Formula & Symmetry & Case & Method & Remark & Result \\
\hline
InGaAlAs$_{3}$ & - & (10-10) film, roughly 7 angstroms thick, using the ordered phase's crystallographic axes, outermost arsenic atoms replaced by phosphorus & HSE03 & - & calculated VBM–CBM gap 1.8 eV \\
(001) orthorhombic zinc monoarsenide surface & - & t$_{film}$ = 11.5 Å & PBEsol+U & doubtful: it includes the strain energy of another functional's geometry & surface formation energy 0.5 J m⁻² \\
Ge & P43212 & (001) surface, 5.3 Å film, hydrogen-capped & DFT-PBE & - & ionization energy 5.2 eV \\
tetragonal ordered CdSe$_{0.5}$S$_{0.5}$ & P-4m2 & - & PBEsol+D3(BJ) & - & calculated VBM–CBM gap 0.7 eV \\
(100) monoclinic ordered Zr$_{0.8}$Ti$_{0.2}$C surface & C2/m & t$_{film}$ = 19.0 Å & DFT-r2SCAN & - & density of states N(E) averaged over approximately E$_{F}$ ± 0.2 eV 0.272 states/eV per atom \\
tetragonal ordered Hf$_{0.5}$Zr$_{0.5}$C & P4/mmm & neutral carbon vacancy defect (Vac$_{\mathrm{C}}$) (next to 2 Hf and 4 Zr), 32-atom supercell, referenced to the pure elements & DFT-PBE & - & energy of formation 1.2 eV \\
monoclinic ordered Cd$_{0.25}$Mg$_{0.75}$Te & Pm & - & PET-OMAD-S (machine-learned potential) & - & atomic volume 34 A^3/atom \\
rhombohedral CuScAsCl & R3m & - & PBE+D3(BJ) & - & cell parameter a 3.830 Å; lattice parameter c 20.78 Å; theoretical density 4.130 g/cm³; avg. NN distance r$_{NN}$ 2.453 Å; average layer-to-layer distance 6.928 Å \\
orthorhombic LiFeF$_{4}$ & Cmmm & - & PBE+U & not the ground state & magnetic moment per atom 0.8 μB per atom \\
(100) orthorhombic ordered Hf$_{0.5}$Zr$_{0.5}$O$_{2}$ surface & Pmmn & t$_{film}$ = 5.4 Å & SevenNet-l3i5 (machine-learned potential) & - & surface formation energy 1.6 J m⁻² \\
(11-20) rhombohedral potassium yttrium tetrafluoride surface & R-3m & t$_{film}$ = 10.1 Å & DFT-PBE & - & ionization energy 7.6 eV \\
LiY3S3Te2 & P-62m & - & DFT-PBE & - & highest Γ-point phonon frequency of the simulation cell 425.7 1/cm \\